Simulation summary

| Formula | Case | Theory | Remark | Result |
|---|---|---|---|---|
| low-density non-crystalline InGaZnO4 (mass density 5.24 g/cm³) | O atom (bonded to 2 In and 1 Zn; 3.39 Å from the defect) at interstitial H (charge -1; as H on metal; nearest metals In at 1.8 Å, In at 1.9 Å, Zn at 2.8 Å, Zn at 3.0 Å and Zn at 3.3 Å) | DFT-r2SCAN | not checked against measurements; a learned potential made the glass; usually not the lowest form at this charge; includes a lasting rearrangement of the glass; without the cell's charged background, about 0.2 eV higher per unit of positive charge; with the core hole its sign may differ | O 1s XPS binding energy shift (initial-state approximation) referenced to the mean of all O sites in the defect-free film -0.53 eV; O 1s binding energy shift in the initial-state approximation, relative to the same atom without the defect 0.25 eV |
| adlayer of CN on Si-terminated PtSi(011) (axes b < a < c) | 1.58 nm² cell | rev-vdW-DF2 | not checked against measurements | ΔE_f per adsorbate at θ = 0.6 nm⁻² (ref. CH4(g), NH3(g), H2(g)) 2.29 eV; ΔE_f per adsorbate at θ = 2.5 nm⁻² (ref. CH4(g), NH3(g), H2(g)) 2.35 eV; ΔE_f per adsorbate at θ = 5.1 nm⁻² (ref. CH4(g), NH3(g), H2(g)) 2.43 eV; ΔE_f per adsorbate at θ = 10.1 nm⁻² (ref. CH4(g), NH3(g), H2(g)) 2.89 eV |
| β-Si3N4 | C substituting for N next to C substituting for Si, charge +2, spin 1/2, on the N site with 3 Si at a mean 1.73 Å, about Cs symmetry, nucleus: N with 1 C at 1.44 Å and 2 Si at 1.74 Å, 1.44 Å from the atom with the most spin | DFT-HSE06 | - | smallest-magnitude principal value of the ¹⁴N hyperfine tensor -1.86 MHz; intermediate-magnitude principal value of the ¹⁴N hyperfine tensor -8.23 MHz; largest-magnitude principal value of the ¹⁴N hyperfine tensor -8.60 MHz; core-polarization contribution to the ¹⁴N isotropic hyperfine coupling constant -1.11 MHz |
| SiH2 adsorbed on bare cubic TaN(100), distorted | coverage 0.65 per nm², intact | rev-vdW-DF2 | the same calculation in r2SCAN+rVV10 missed its lab check; the thin slab distorts; the surface is metastable, as it has a lower form; a bond of the surface opens | adsorption energy (negative if bound) -3.76 eV |
| atomic Si adsorbed on Si-terminated hexagonal MoSi2(10-11) | - | rev-vdW-DF2 | - | shortest adsorbate-surface Si-Si bond length 2.40 angstrom; shortest interfacial Si–Mo bond, adsorbate Si to surface Mo 2.88 angstrom |
| bare Si(001)-2×1 | band of the wag of PH2 bonded to Ge (one mode per cell) at the reacting site after the step PH3(g) → PH2* + H* (at the two atoms of one dimer (bare Ge and bare Ge)), 2.4 nm² cell | rev-vdW-DF2 | the product may have lower forms | band position (harmonic approximation) 630 cm⁻¹ |
| amorphous indium gallium zinc oxide with an atomic ratio of In:Ga:Zn = 4:2:3 | Ga atom (bonded to 4 O; 3.12 Å from the defect) at interstitial H (charge -1; as a hydroxyl; nearest metals Zn at 2.6 Å, In at 2.6 Å, In at 2.7 Å, Ga at 2.8 Å and Ga at 3.1 Å) | LAK on r2SCAN geometries | such values missed their lab check; a learned potential made the glass; it may ionize in a larger cell; metals trap two of the electrons, and in HSE06 such forms are almost never as stable as charge +1; the sign means little, as η is near 1 | ⁷¹Ga quadrupole coupling constant (C_Q) -8.4 MHz |
| Sc-doped zinc-blende GaN (20.8% of cations replaced) | stress-free, one quasi-random Ga38Sc10N48 cell | DFT-PBEsol | - | unit-cell parameter a 4.571 angstrom |